Calculated properties

orthorhombic Ca₂RuSi₂ (Immm, #71) / DFT (r2SCAN) / compression modulus 80 GPa
orthorhombic SrY₂S₄ (Pnma, #62) / DFT (r2SCAN) / compression modulus 63 GPa
HfZr7O8Se8 (R3) / r2SCANh / average volume per atom 16 A^3/atom
triclinic NiAsO₃ (P1, #1) / r2SCAN+U / calculated density 5.02 g/cm³ / formation energy with respect to competing phases 55 meV/atom